Ir4Pt6Ni2CuAu3 (space group P1), at 1.5 GPa by HSE06 hybrid DFT → near-Fermi-level density of states (DOS, window half-width ≈ 0.4 eV) 0.653 states/eV per atom